the Pnma Ni2Si(001)/Cmc21 Mg2PN3(100) interface was studied in r2SCAN+rVV10 (remark: this method failed a lab check: work of separation), where its work of separation (WoS) equals 2.02 J/m². Within r2SCAN+rVV10, the P4/mmm Sr2Nb5O9(001)/P-4m2 InGaAs2(001) [zincblende (100)] interface (remark: this method failed a lab check: work of separation) is found to have a work of separation (WoS) of 1.14 J/m². Within r2SCAN+rVV10, the P-3m1 La2O3(0001)/F-43m BAs(111)B interface is found to have a work of separation (WoS) of 1.25 J/m², a minimum interfacial distance of 1.35 Å and an interfacial dipole energy of -1.84 eV. the Fd-3m LaRh2(110)/Fm-3m TiN(100) interface was studied in r2SCAN+rVV10, where its work of separation (WoS) equals 2.34 J/m², its minimum interfacial distance equals 2.05 Å and its work function difference (LaRh2 minus TiN) equals 1.06 eV. the Fm-3m Al(100)/P63cm YInO3(10-10) interface was studied in r2SCAN+rVV10 (remark: this method failed a lab check: work of separation), where its work of separation (WoS) equals 1.68 J/m². the I4/mmm In(101)/P63/mcm Zr5Al3C(10-10) interface was studied in r2SCAN+rVV10, where its work of separation (WoS) equals 2.16 J/m², its minimum interfacial distance equals 2.80 Å and its work function difference (In minus Zr5Al3C) equals -0.712 eV. the F-43m LiAlSi(100)/I4/mmm Ca4P2O(101) interface was studied in r2SCAN+rVV10, where its work of separation (WoS) equals 1.58 J/m², its minimum interfacial distance equals 2.39 Å and its interfacial dipole energy equals 1.61 eV. the P63mc InN(11-20)/F-43m LiAlSi(110) interface was studied in r2SCAN+rVV10, where its work of separation (WoS) equals 1.78 J/m², its minimum interfacial distance equals 1.76 Å and its interfacial dipole energy equals 0.737 eV.